Calculations on O24VZr11 (P1, no. 1) with r2SCAN+U yield a density of states effective mass for electrons of 8.3 m0, a conduction band effective density of states N_c at 300 K of 6e+20 cm⁻³, a gap to the next-higher conduction band in the same spin channel of 0.07 eV, an absolute energy difference between the majority- and minority-spin conduction band edges of 0.73 eV, a hole effective mass of 32 m0 and a valence-band density-of-states effective mass of 10 m0.
Calculations on CuMnSb2 (Amm2, no. 38) with r2SCAN meta-GGA yield an atomic volume of 19 Å³/atom.
With r2SCAN meta-GGA, we obtain for CaCu2Sb2 (I4/mmm) an interband part of Im ε(ω) at a photon energy of 0.5 eV of 13, an interband part of Im ε(ω) at a photon energy of 0.75 eV of 18, an interband part of Im ε(ω) at a photon energy of 1 eV of 19, an interband part of Im ε(ω) at a photon energy of 1.25 eV of 26, an interband part of Im ε(ω) at a photon energy of 1.5 eV of 18 and an interband part of Im ε(ω) at a photon energy of 2 eV of 10.
With r2SCAN meta-GGA, we obtain for NbMnGe (P-62m) a ρλ product along the least favorable axis of 24.4 ×10⁻¹⁶ Ω m².
Calculations on As2SSc6 (C2/m, no. 12) with r2SCAN meta-GGA yield an average Bader volume of Sc of 16.1 Å³, an average Bader volume of As of 31.0 Å³ and an average Bader volume of S of 24.3 Å³.
With r2SCAN meta-GGA, we obtain for CuNi6Zr2 (C2/m, no. 12) a CIELAB lightness L* of 81, a CIE 1976 a* coordinate of 3, a CIE b* of 3 and a C*_ab of 4.
Calculations on NbRh4Sc3 (P4/mmm, no. 123) with r2SCAN meta-GGA yield a 3d-projected electron count per Sc site in the occupied bands of 1.8, an occupied Sc 3d band centre relative to E_F of -2.74 eV, a 4d-projected electron count per Nb site in the occupied bands of 4.1, an occupied Nb 4d band centre relative to E_F of -2.83 eV, a 4d-projected electron count per Rh site in the occupied bands of 8.4 and an occupied Rh 4d band centre relative to E_F of -3.04 eV.
Calculations on C6H24B2CrN2 (C2/c, no. 15) with r2SCAN+rVV10 yield a conduction-band effective mass at 9° from the a axis of 4.9 m0, a m_e*[010] of 15 m0 and an electron mass 9° off the ab-plane normal of 22 m0.
Calculations on Co2GaGe (Fm-3m, no. 225) with r2SCAN meta-GGA yield a logarithmic derivative of the magnetic moment with respect to volume of 1.14 and an incompressibility K of 182 GPa.
With r2SCAN meta-GGA, we obtain for Ba4Cu2O7 (P21/c, no. 14) an E(VB) − E(VB−1) of 0.00 eV.
With r2SCAN meta-GGA, we obtain for LaCdNpO6 (P-31c) an average Bader volume of La of 19.6 Å³, an average Bader volume of Cd of 14.7 Å³, an average Bader volume of Np of 13.1 Å³ and an average Bader volume of O of 15.5 Å³.
Calculations on Al2BCa2FeO16Si4 (P-1, no. 2) with r2SCAN+U yield a shear elastic modulus of 72.2 GPa, an elastic modulus (E) of 182 GPa, a negative ratio of transverse to axial strain of 0.26, a D_calc of 3.37 g/cm³, an incompressibility K of 125 GPa and an elastic anisotropy index Aᵁ of 0.37.
With r2SCAN meta-GGA, we obtain for A15 GaV3 a V 3d partial density of states at the Fermi level per eV per V atom of 0.97, a Ga 4s partial density of states at the Fermi level per eV per Ga atom of 0.018 and a Ga 4p partial density of states at the Fermi level per eV per Ga atom of 0.24.
Calculations on AlIr2Mg (Fm-3m, no. 225) with r2SCAN meta-GGA yield an average Bader charge of Mg of 1.63 e, an average Bader charge of Ir of -1.91 e and an average Bader charge of Al of 2.20 e.
Calculations on La2Pd3CuSb4 (P-4m2) with r2SCAN meta-GGA yield an interband part of Im ε(ω) at a photon energy of 3 eV of 12 and an interband part of Im ε(ω) at a photon energy of 5 eV of 8.2.
Calculations on Mo4Ta4W3 (C2/m, no. 12) with r2SCAN meta-GGA yield a first-neighbor distance r(W–Mo) of 2.73 Å, a first-neighbor distance r(Ta–W) of 2.74 Å and a first-neighbor distance r(Ta–Mo) of 2.75 Å.